crystal, functional, remark, result, experiment
cubic ZrO2(110)/SrO2(001) junction, r²SCAN+rVV10, -, work of interfacial separation 1.30 J/m²; minimum interfacial distance 2.21 angstrom; interfacial dipole shift 0.30 eV, -
Hf5Si3/Ga2AsP(110) interface, r²SCAN with HSE06 band edges, this method failed its lab check, n-type Schottky barrier height 0.73 eV; p-type Schottky barrier height 1.08 eV, -
Cu(111) on top of IrSi(011), r²SCAN+rVV10, -, "work of separation (WoS) 3.16 J/m²; min(W_sep, 2γ_metal) 3.16 J/m²; contact angle 45 °; equilibrium interface separation d_eq 1.74 angstrom", -
WS2(0001)/SrMg2Sb2(0001) junction, r²SCAN+rVV10, -, work of interfacial separation 0.38 J/m²; minimum interfacial distance 2.81 angstrom; interfacial dipole shift 0.12 eV, -
Be4B/AlN(10-10) interface, r²SCAN with HSE06 band edges, this method failed its lab check, n-type Schottky barrier height 2.83 eV; p-type Schottky barrier height 2.77 eV, -
Rh2Si/β-Ga2O3(100) interface, r²SCAN with HSE06 band edges, this method failed its lab check, n-type Schottky barrier height 0.75 eV; p-type Schottky barrier height 3.44 eV, -
TiSi2(111) [Fddd]/MgTi2O5(001) junction, r²SCAN+rVV10, -, minimum interfacial distance 1.68 angstrom; interfacial dipole shift 0.50 eV, -
NiGe(101)/Mg2Si(111) junction, r²SCAN+rVV10, this method failed a lab check: work of separation, work of interfacial separation 1.76 J/m², -
Hf5Ge3/AlGaN2(000-1) interface, r2SCAN meta-GGA, -, γ_int 0.45 J/m², -
Be(0001)/cubic GaN(110) junction, r²SCAN+rVV10, -, minimum interfacial distance 1.69 angstrom; interfacial dipole shift 1.09 eV, -
Cu/InAs(110) interface, r²SCAN with HSE06 band edges, this method failed a lab check: a barrier's change between two contacts on one III–V crystal; this method failed a lab check: a barrier's change between two nitrides or other such compounds on Si or Ge, n-type Schottky barrier height -0.49 eV; p-type Schottky barrier height 0.73 eV, "Cu on InAs: Schottky barrier for holes = 0.38 eV ((110) face, 80 K, p-type, atomically clean or etched surface)"
ZrRu(100)/RuIn3(100) junction, r²SCAN+rVV10, this method failed a lab check: work of separation, work of interfacial separation 3.47 J/m², -
"AlxGa1−xAs (x = 0.9375)/InxGa1−xAs (x = 0.25) heterojunction, coherently strained to (001)-oriented GaAs", HSE06 + SOC, -, conduction-band edge of In0.25Ga0.75As above that of Al0.9375Ga0.0625As -0.381 eV; valence-band edge of Al0.9375Ga0.0625As above that of In0.25Ga0.75As -0.638 eV; calculated band gap E_g of Al0.9375Ga0.0625As 1.968 eV; calculated band gap E_g of In0.25Ga0.75As 0.950 eV, -
SiO2(amorphous)/HfO2(largely crystalline) with a layer of 75% Be–25% Ta mixed oxide, r2SCAN meta-GGA, a learned potential made the glass, threshold voltage shift 0.172 V; increase in stack thickness 1.651 angstrom; energy per cation with respect to the bulk crystalline oxide 0.479 eV, -
P63/mmc MoTe2(0001) on P-3m1 La2O3(0001), r²SCAN+rVV10, -, work of interfacial separation 0.37 J/m²; minimum interfacial distance 3.33 angstrom; interfacial dipole shift 0.02 eV, -
Sc(0001)–single-layer InSe interface, r²SCAN+rVV10 with HSE06 band edges, "the sheet didn't stay whole; this method failed a lab check: a barrier's change between two contacts, against spectra", n-type Schottky barrier height 0.941 eV; p-type Schottky barrier height 1.471 eV, -